{"compound": "TiNb2C2", "space_group": "C2/c", "method": "PBEsol", "bulk modulus K [GPa]": 215}
{"compound": "Ru2Rh3Pt2", "space_group": "C2/m", "method": "r²SCAN", "bulk modulus K [GPa]": 295}
{"compound": "In2LaY3", "space_group": "No. 26", "method": "MACE-MPA-0 (machine-learned potential)", "bulk modulus K [GPa]": 44}
{"compound": "Ni8ZnSi2", "space_group": "Immm", "method": "MACE-MPA-0 (machine-learned potential)", "bulk modulus K [GPa]": 178}
{"compound": "SrMg2P2O8", "space_group": "P-3", "method": "PBEsol", "bulk modulus K [GPa]": 79}
{"compound": "Pd3Sc2Sn2", "space_group": "No. 160", "method": "PET-OMat-S (machine-learned potential)", "bulk modulus K [GPa]": 102}
{"compound": "AuCoIn3", "space_group": "No. 156", "method": "PBEsol", "bulk modulus K [GPa]": 105}
{"compound": "AlGa5P5Sb", "space_group": "No. 25", "method": "GFN1-xTB (tight binding)", "bulk modulus K [GPa]": 69}
{"compound": "Hf2S5SeSn", "space_group": "No. 8", "method": "rVV10", "bulk modulus K [GPa]": 35}
{"compound": "Al2Ca3O6", "space_group": "No. 139", "method": "SevenNet-0+D3(BJ) (machine-learned potential)", "bulk modulus K [GPa]": 130}
{"compound": "AgCu3Pt6W2", "space_group": "No. 107", "method": "EAM (force field)", "bulk modulus K [GPa]": 193}
{"compound": "AgAlCuS4Tl", "space_group": "No. 82", "method": "PBEsol", "bulk modulus K [GPa]": 70}
{"compound": "Ta4W5", "space_group": "No. 164", "method": "PBEsol", "bulk modulus K [GPa]": 272}
{"compound": "AlO3Si", "space_group": "No. 162", "method": "r²SCAN", "bulk modulus K [GPa]": 167}
{"compound": "ZrMn3In6", "space_group": "Pm", "method": "PET-OMat-S (machine-learned potential)", "bulk modulus K [GPa]": 58}
{"compound": "Bi2I2STe", "space_group": "No. 6", "method": "rVV10", "bulk modulus K [GPa]": 20}